Compound & Theory & Remark & Result \\
\hline
adsorbed Pt monomer on Cu(111) stretched biaxially by 3% & transition-state theory on r²SCAN+rVV10 & not checked against measurements; only a scale, as the barrier is under 3 kT & hopping rate per path in the easiest direction at 25 °C 1.5e+11 s⁻¹; hopping rate per path in the easiest direction at 100 °C 2.5e+11 s⁻¹; hopping rate per path in the easiest direction at 250 °C 4.5e+11 s⁻¹; hopping rate per path in the easiest direction at 400 °C 6.3e+11 s⁻¹ \\
single Bi atom adsorbed on Pd(100) & transition-state theory on RPBE with PBEsol's prefactor & the same calculation in r2SCAN+rVV10 missed its lab check on barriers; the program warned about an electronic state; the slab's magnetism may be an artefact & hopping rate per path in the easiest direction at 25 °C 0.00056 s⁻¹; hopping rate per path in the easiest direction at 100 °C 0.76 s⁻¹; hopping rate per path in the easiest direction at 250 °C 2800 s⁻¹; hopping rate per path in the easiest direction at 400 °C 260000 s⁻¹ \\
isolated Al(ads) on biaxially strained Ru(0001) (ε = −1.5%, compressive) & transition-state theory on r²SCAN+rVV10 & not checked against measurements; the program warned about an electronic state & hopping rate per path in the easiest direction at 25 °C 5e+09 s⁻¹; hopping rate per path in the easiest direction at 100 °C 1.9e+10 s⁻¹; hopping rate per path in the easiest direction at 250 °C 8.5e+10 s⁻¹ \\
single Co atom adsorbed on Au(100) & transition-state theory on PBEsol with r²SCAN+rVV10's prefactor & the same calculation in r2SCAN+rVV10 missed its lab check on barriers & hopping rate per path in the easiest direction at 25 °C 3.2e-07 s⁻¹; hopping rate per path in the easiest direction at 100 °C 0.0022 s⁻¹; hopping rate per path in the easiest direction at 250 °C 55 s⁻¹; hopping rate per path in the easiest direction at 400 °C 15000 s⁻¹ \\
single In atom adsorbed on Rh(100) & transition-state theory on r²SCAN+rVV10 & this method missed its lab check on barriers; the program warned about an electronic state & hopping rate per path in the easiest direction at 25 °C 1700 s⁻¹; hopping rate per path in the easiest direction at 100 °C 130000 s⁻¹; hopping rate per path in the easiest direction at 250 °C 1.7e+07 s⁻¹; hopping rate per path in the easiest direction at 400 °C 2.6e+08 s⁻¹ \\
a single Nb adatom on Al(111) & transition-state theory on r²SCAN+rVV10 & this method missed its lab check on barriers; functionals disagree on its spin; only a scale, as the barrier is under 3 kT & hopping rate per path in the easiest direction at 400 °C 1.9e+11 s⁻¹ \\
single Mn atom adsorbed on Pt(111) & transition-state theory on r²SCAN+rVV10 & this method missed its lab check on barriers; only a scale, as the barrier is under 3 kT & hopping rate per path in the easiest direction at 400 °C 1.7e+11 s⁻¹ \\